Simulation summary

## triclinic ordered NiGe0.125Si0.875 (P-1), (1-11) surface plane
the study of adsorption in HSE06 (starting from r²SCAN's structures) results
H adsorption energy (HSE06): -0.61 eV
S adsorption energy (HSE06): -1.453 eV
ΔΔE_ads(H − S) from HSE06 hybrid DFT: 0.84 eV

## TiNb2C3 (C2/m), (131) surface
the study of adsorption in HSE06 (starting from r²SCAN's structures) results
H adsorption energy (HSE06): 0.043 eV